Simulation summary

Formula, Symmetry, Functional, Result
orthorhombic VTiSi₄, "F222, #22", PET-MAD-S 1.6 (machine-learned potential), wavenumber of the lowest-lying optical phonon at the Brillouin zone centre (negative if imaginary) 196.7 1/cm
orthorhombic Nb₂Ta₂HfC₅, "Imm2, #44", GGA-PBEsol, wavenumber of the lowest-lying optical phonon at the Brillouin zone centre (negative if imaginary) 114.5 1/cm
orthorhombic TiHfGe₂, "Amm2, #38", PET-MAD-S 1.6 (machine-learned potential), wavenumber of the lowest-lying optical phonon at the Brillouin zone centre (negative if imaginary) 54.94 1/cm
tetragonal TaVC₂, "P4/mmm, #123", SevenNet-l3i5 (machine-learned potential), wavenumber of the lowest-lying optical phonon at the Brillouin zone centre (negative if imaginary) 113.0 1/cm
monoclinic Bi₃SbSe₃Te₃, "Pm, #6", PET-MAD-S 1.6+D3(BJ) (machine-learned potential), wavenumber of the lowest-lying optical phonon at the Brillouin zone centre (negative if imaginary) 37.23 1/cm
monoclinic Zr₄Hf₂C₃N₃, "C2/m, #12", SevenNet-0 (machine-learned potential), wavenumber of the lowest-lying optical phonon at the Brillouin zone centre (negative if imaginary) 113.4 1/cm
orthorhombic Al₂PAs, "Pmn2₁, #31", MACE-MPA-0 (machine-learned potential), wavenumber of the lowest-lying optical phonon at the Brillouin zone centre (negative if imaginary) 96.07 1/cm
rhombohedral Al₄AuPd, "R3̄m, #166", PET-OMAD-S (machine-learned potential), wavenumber of the lowest-lying optical phonon at the Brillouin zone centre (negative if imaginary) 76.33 1/cm
trigonal MoTaN₂, "P3̄m1, #164", PET-MAD-S 1.6 (machine-learned potential), wavenumber of the lowest-lying optical phonon at the Brillouin zone centre (negative if imaginary) 134.7 1/cm
TiNiGe2, Pmn21, GGA-PBE, wavenumber of the lowest-lying optical phonon at the Brillouin zone centre (negative if imaginary) 47.89 1/cm
rhombohedral ZnZrO₃ (zinc zirconate), "R3c, #161", GGA-PBEsol, wavenumber of the lowest-lying optical phonon at the Brillouin zone centre (negative if imaginary) 89.60 1/cm; mean high-frequency relative permittivity 5.037
monoclinic W₃Ge₂Si₄, "C2/m, #12", MACE-MPA-0 (machine-learned potential), wavenumber of the lowest-lying optical phonon at the Brillouin zone centre (negative if imaginary) 122.5 1/cm
orthorhombic NbTaVC₃, "Imm2, #44", PET-MAD-S 1.6 (machine-learned potential), wavenumber of the lowest-lying optical phonon at the Brillouin zone centre (negative if imaginary) 96.69 1/cm
Sc2Ge2S5, P-3m1, LDA, wavenumber of the lowest-lying optical phonon at the Brillouin zone centre (negative if imaginary) 35.97 1/cm
Ca2PbF6, P-3m1, SevenNet-0 (machine-learned potential), wavenumber of the lowest-lying optical phonon at the Brillouin zone centre (negative if imaginary) 67.35 1/cm
TiTaAl4, Amm2, PET-OMat-S (machine-learned potential), wavenumber of the lowest-lying optical phonon at the Brillouin zone centre (negative if imaginary) 161.1 1/cm
trigonal GaInNSb, "P3m1, #156", MACE-MPA-0 (machine-learned potential), wavenumber of the lowest-lying optical phonon at the Brillouin zone centre (negative if imaginary) 60.26 1/cm
IrSnO4, Cmmm, SevenNet-l3i5 (machine-learned potential), wavenumber of the lowest-lying optical phonon at the Brillouin zone centre (negative if imaginary) 86.82 1/cm
monoclinic GaInSeTe, "Cm, #8", PET-OMat-S+D3(BJ) (machine-learned potential), wavenumber of the lowest-lying optical phonon at the Brillouin zone centre (negative if imaginary) 35.24 1/cm
orthorhombic AuNi₂Ir, "Pmmm, #47", PET-OMat-S (machine-learned potential), wavenumber of the lowest-lying optical phonon at the Brillouin zone centre (negative if imaginary) 86.84 1/cm
monoclinic NbTiCN, "C2/m, #12", GGA-PBEsol, wavenumber of the lowest-lying optical phonon at the Brillouin zone centre (negative if imaginary) 173.9 1/cm
tetragonal WHfTe₈, "P422, #89", GGA-PBEsol, wavenumber of the lowest-lying optical phonon at the Brillouin zone centre (negative if imaginary) 52.61 1/cm
orthorhombic AlGa₂In₂As₅, "Imm2, #44", PET-OMAD-S (machine-learned potential), wavenumber of the lowest-lying optical phonon at the Brillouin zone centre (negative if imaginary) 42.87 1/cm
trigonal VSc₂N₃, "P3̄m1, #164", LDA, wavenumber of the lowest-lying optical phonon at the Brillouin zone centre (negative if imaginary) 178.1 1/cm